Simulation summary

| formula | space group | case | theory | formation energy [eV/atom] | experiment |
|---|---|---|---|---|---|
| Cs2Al2Sb2O7 | P-3m1, No. 164 | - | r²SCAN | -2.33 | - |
| NaLiMn2O6 | C2/c, No. 15 | - | r2SCAN+U | -1.59 | - |
| NbZn | Pm-3m | - | r²SCAN | 0.07 | - |
| Al3C2N3 | R3m, No. 160 | - | GGA-PBE | -0.25 | - |
| ArKTeF7 | Cmcm, No. 63 | - | r²SCAN | -2.12 | - |
| Ag2ScVS4 | Pmma, No. 51 | - | r²SCAN | -1.09 | - |
| Ni3Rh4Cu | P-4m2, No. 115 | - | GGA-PBE | 0.04 | - |
| RbMo3S3 | P63/m, No. 176 | - | r²SCAN | -0.96 | - |
| rubidium orthoborate (Rb3BO3) | Cmcm, No. 63 | spin-paired calculation | GGA-PBE | -1.87 | - |
| strontium difluoride (SrF2) | P42/mnm, No. 136 | - | HSE | -3.98 | SrF2 (CaF2 type, Fm-3m): formation enthalpy = -290.9 kcal/mol (298 K) |
| löllingite (iron diarsenide) | - | - | GGA-PBE | -0.26 | formation enthalpy = -44 kJ/mol (orthorhombic) |
| KSbO3 | Fd-3m | - | r²SCAN | -1.77 | - |